Calculations on Bi at the Σ17 (410)[001] symmetric tilt grain boundary in fcc Cu (one solute atom per 0.79 nm²) with DFT-PBEsol (remark: only its sign in r2SCAN was checked against measurements) yield an effect of solute on work of separation, per solute atom, Rice-Wang (positive = cohesion-enhancing, negative = embrittling), without solute rearrangement to other surface sites of -0.91 eV. Calculations on the Mo_Cu substitutional defect at the (101) symmetric [010]-tilt grain boundary in θ-CuAl<sub>2</sub> (Γ = 1/0.92 atoms/nm²) with DFT-PBEsol (remark: not checked against measurements; a lower structure of the clean boundary exists) yield a change in ideal work of separation per segregant atom, Rice-Wang thermodynamic model, segregant at its most favourable site on either fracture surface (negative if embrittling) of 0.01 eV. With RPBE, we obtain for Ni-site Sn at the (110) twin boundary in NiSi (MnP structure type) (Γ = 1/0.68 atoms/nm²) (remark: not checked against measurements; the fracture surfaces are metastable) an effect of solute on work of separation, per solute atom, Rice-Wang (positive = cohesion-enhancing, negative = embrittling), without solute rearrangement to other surface sites of -3.37 eV. Calculations on Sb replacing Si at the (103)[010] STGB in C11b WSi<sub>2</sub> (Γ = 1/1.00 atoms/nm²) with DFT-PBEsol (remark: not checked against measurements) yield a change in ideal work of separation per segregant atom, Rice-Wang thermodynamic model, segregant at its most favourable site on either fracture surface (negative if embrittling) of -2.29 eV. Calculations on tungsten atom replacing aluminum at the Σ3 [1-10](112) symmetric tilt grain boundary in RhAl of CsCl type (Γ = 1/0.87 atoms/nm²) with RPBE (remark: not checked against measurements) yield an effect of solute on work of separation, per solute atom, Rice-Wang (positive = cohesion-enhancing, negative = embrittling), without solute rearrangement to other surface sites of 0.65 eV. With RPBE, we obtain for interstitial O at the coincidence interface of Al3Sc(111) with Ti-terminated TiN(111) (one solute atom per 0.87 nm², matched at 1:4 surface cells, rotated by 0°, TiN strained by -3.4% and -3.4%) (remark: the same calculation in r2SCAN missed its lab check; an idealized interface, with no sites tried inside the TiN; the conductor would break within itself first) a change in ideal work of separation per segregant atom, Rice-Wang thermodynamic model, segregant on the TiN fracture surface (negative if embrittling) of -2.04 eV. Calculations on In solute atom at the Σ9 (221) symmetric tilt grain boundary about the [1-10] axis in body-centred cubic Mo (Γ = 1/0.89 atoms/nm²) with DFT-r2SCAN (remark: only its sign was checked against measurements) yield a change in ideal work of separation per segregant atom, Rice-Wang thermodynamic model, segregant at its most favourable site on either fracture surface (negative if embrittling) of -1.36 eV and a ΔW<sub>sep</sub> (solute at its lowest-energy fracture-surface site) of -0.24 J/m2. Calculations on Zn substituting for Ni at the Σ3 (112)[1-10] symmetric tilt grain boundary in CsCl-type NiAl (one solute atom per 0.80 nm²) with DFT-r2SCAN (remark: not checked against measurements) yield a change in ideal work of separation per segregant atom, Rice-Wang thermodynamic model, segregant at its most favourable site on either fracture surface (negative if embrittling) of -0.96 eV, a ΔW<sub>sep</sub> (solute at its lowest-energy fracture-surface site) of -0.19 J/m2 and a solute segregation energy to the free surface of NiAl, substitutional bulk reference, most favourable site on either fracture surface (negative favours segregation) of -1.31 eV.